Formula  Space group  Theory  Result
NbV2O6  P1  r2SCAN  crystallographic density Dx 4.72 g/cc; cohesive energy of the solid 6.34 eV atom⁻¹; total density of states (TDOS) at EF 0.10 per eV per atom
SrNiO3  Pm-3m  r2SCAN  crystallographic density Dx 5.89 g/cc; signed distance to the hull of all other phases (positive above) 211 meV/atom; cohesive energy of the solid 4.74 eV atom⁻¹; total density of states (TDOS) at EF 0.84 per eV per atom
Ti₃MoB₄  Amm2  r2SCAN  crystallographic density Dx 5.65 g/cc; signed distance to the hull of all other phases (positive above) 9 meV/atom; cohesive energy of the solid 6.43 eV atom⁻¹; total density of states (TDOS) at EF 0.45 per eV per atom
CoZn  P4/mmm  r2SCAN  crystallographic density Dx 8.56 g/cc; signed distance to the hull of all other phases (positive above) 71 meV/atom; cohesive energy of the solid 3.09 eV atom⁻¹; total density of states (TDOS) at EF 0.59 per eV per atom
Al2IrO6  P321  r2SCAN  crystallographic density Dx 6.70 g/cc; signed distance to the hull of all other phases (positive above) 84 meV/atom; cohesive energy of the solid 5.56 eV atom⁻¹
ZnBe₃Se₄  P-43m  r2SCAN  crystallographic density Dx 4.57 g/cc; signed distance to the hull of all other phases (positive above) 25 meV/atom; cohesive energy of the solid 3.76 eV atom⁻¹
BaSrYNbO6  F-43m  r2SCAN  crystallographic density Dx 5.63 g/cc; signed distance to the hull of all other phases (positive above) 38 meV/atom; cohesive energy of the solid 6.50 eV atom⁻¹
KFeTi₃O₈  Cm  r2SCAN+U  crystallographic density Dx 3.98 g/cc; signed distance to the hull of all other phases (positive above) 22 meV/atom
ScPdBi  P63/mmc  r2SCAN  crystallographic density Dx 9.40 g/cc; cohesive energy of the solid 4.07 eV atom⁻¹; total density of states (TDOS) at EF 0.314 per eV per atom
Li₂CaI₄  P4₁22  r2SCAN  crystallographic density Dx 3.78 g/cc; signed distance to the hull of all other phases (positive above) 16 meV/atom; cohesive energy of the solid 3.04 eV atom⁻¹
TiMo₃Mn₂B₄  Amm2  r2SCAN  crystallographic density Dx 7.62 g/cc; signed distance to the hull of all other phases (positive above) 24 meV/atom; cohesive energy of the solid 5.85 eV atom⁻¹; total density of states (TDOS) at EF 0.40 per eV per atom
CaBeO₂  I-42d  r2SCAN  crystallographic density Dx 3.33 g/cc; signed distance to the hull of all other phases (positive above) 187 meV/atom; cohesive energy of the solid 5.80 eV atom⁻¹